{"compound": "orthorhombic SnGeO4", "space_group": "Cmmm", "system": "(010) slab, 9.8 Å film", "method": "PBE", "remark": "doubtful: it includes the strain energy of another functional's geometry", "surface energy [J/m²]": 1.00}
{"compound": "δ′-Ti2N", "space_group": "I41/amd", "system": "(001) surface, 8.8 Å film", "method": "PET-MAD-S 1.6 (machine-learned potential)", "surface energy [J/m²]": 2.09}
{"compound": "monoclinic InGaS3", "space_group": "C2/m", "system": "(001) slab, 21.0 Å film", "method": "PBEsol", "surface energy [J/m²]": 0.70}
{"compound": "orthorhombic Li2AgAlN2", "space_group": "Pmn2_1", "system": "(100) slab, 8.0 Å film", "method": "PET-OMat-S (machine-learned potential)", "remark": "doubtful: the cells may differ in a second way, such as a distortion that only some of them made, so their differences needn't come from the stated change", "surface energy [J/m²]": 0.65}
{"compound": "cubic NiCuAl", "space_group": "F-43m", "system": "(110) slab, 9.9 Å film", "method": "PET-OMat-S (machine-learned potential)", "surface energy [J/m²]": 1.26}
{"compound": "orthorhombic WMo2", "space_group": "Cmmm", "system": "(010) slab, 19.8 Å film", "method": "r2SCAN+rVV10", "remark": "doubtful: it includes the strain energy of another functional's geometry", "surface energy [J/m²]": 3.61}
{"compound": "monoclinic MnVO4", "space_group": "P2_1/c", "system": "(001) slab, 9.8 Å film", "method": "MACE-MPA-0 (machine-learned potential)", "surface energy [J/m²]": 0.64}
{"compound": "rhombohedral LiAgCl2", "space_group": "R-3m", "system": "(11-20) slab, 3.7 Å film", "method": "PBE", "remark": "doubtful: it includes the strain energy of another functional's geometry", "surface energy [J/m²]": 0.05}